{"compound": "In2Ga5As6Sb", "space_group": "R3m", "method": "hybrid DFT (HSE06)", "atomic volume [Å³/atom]": 25}
{"compound": "GaPOS3", "space_group": "P1", "system": "+2.4% uniaxial strain along [001]", "method": "DFT-PBEsol", "static εr": 8}
{"compound": "YCuOSe", "space_group": "P4/nmm, tetragonal", "method": "DFT-PBEsol", "static εr": 20}
{"compound": "TiNbGe", "space_group": "Ima2", "method": "rev-vdW-DF2", "D(E) averaged from about 0.2 eV below to about 0.2 eV above EF [states/eV per atom]": 0.644}